| Crystal | Symmetry | Case | Functional | Lattice constant a [Å] | Lattice constant b [Å] | Lattice constant c [Å] | Density [g/cm³] | Mean distance to the nearest neighbour [Å] | Shortest distance from W to its first shell of neighbours [Å] |
|---|---|---|---|---|---|---|---|---|---|
| orthorhombic ordered Hf0.5Zr0.5WMo | Imm2 | at 3 GPa | r2SCAN meta-GGA | 5.322 | 5.368 | 7.559 | 12.76 | 2.820 | 2.672 |